Q: What does DFT (PBEsol) give for tetragonal Ga2GeSe [I-42d]?
A: The elastic constant C33 is 88.92 GPa, the elastic constant C44 is 40.65 GPa, the highest zone-centre vibration of the computed cell is 289.4 cm⁻¹, the Poisson's ratio (Hill average) is 0.264, the longitudinal speed of sound in a polycrystal is 4.423 km/s and the transverse speed of sound in a polycrystal is 2.506 km/s.

Q: What does r²SCAN+D3(BJ) give for orthorhombic ordered InP0.25As0.25Sb0.5 [Pmm2] (at 1.5 GPa)?
A: The volume is 29.7 Å³ per atom.

Task: estimate the PET-OMat-S (machine-learned potential) result for trigonal VAlC2 [P3m1].
Answer: volume 11.0 Å³ per atom

Q: What does HSE12 give for tetragonal Sc2PN [P4/mmm] (at 4.5 GPa)?
A: The density of states within about 0.2 eV of the Fermi level is 0.030 states/eV per atom.